First-principles data

We ran MACE-MPA-0 (machine-learned potential) on Ir8In [No. 139] and found that its cell volume per atom is 14.9 Å3/atom.
When Ba4In4As3P [No. 6] is calculated with SevenNet-0 (machine-learned potential), the heat of formation is -0.84 eV/atom.
When a neutral Al vacancy (VAl) (14-fold site) in Ru3CoRh2Al6 [No. 65] (36 atoms/cell) is calculated with r2SCAN+rVV10, the density of electronic states g(E) within roughly 0.4 eV on either side of the Fermi level is 0.564 states/eV per atom.
When Ru3Pt2Ni [No. 8] is calculated with r2SCAN meta-GGA, the heat of formation is 0.06 eV/atom.
We ran HSE06 hybrid DFT on a neutral Zr-on-Bi antisite (ZrBi) in HfZrBi [No. 107] (27 atoms/cell) and found that its density of electronic states g(E) within roughly 0.4 eV on either side of the Fermi level is 0.627 states/eV per atom.
We ran DFT (PBEsol) on HfZr3N4O2 [No. 38] (remark: doubtful: it relaxed to a cell whose proportions differ from the given one's by over 8%) and found that its harmonic average of the effective mass of holes over crystal directions is 0.597 m_0 and its ΔE_mix vs. I4/mmm Zr2N2O and I4/mmm Hf2N2O is 1.002 meV per atom.
We ran r2SCAN+rVV10 on Pb8Sn4S9BrSe2 [No. 8] (short dopant–dopant distance) (remark: doubtful: it includes the strain energy of another functional's geometry) and found that its energy of the pair relative to the two isolated defects is 0.402 eV.
When Co incorporated on the Ru sublattice (CoRu) (site 5 of 7) in Ru7Rh2Ni [No. 156] (dopant: Co, 14.3%) is calculated with optB86b-vdW, the density of electronic states g(E) within roughly 0.4 eV on either side of the Fermi level is 1.111 states/eV per atom, the spin polarisation in the vicinity of the Fermi level is -1.87 %, the total spin moment m_s of the cell is 1.812 μ_B and the largest on-site spin moment is 1.392 μ_B.